Simulation summary

gas-phase YCl2Br fragmenting into YClBr and atomic chlorine was studied in B2GP-PLYP-D3(BJ)//ωB97X-D3(BJ) (remark: not checked against measurements), where its bond dissociation energy D_0 equals 5.22 eV.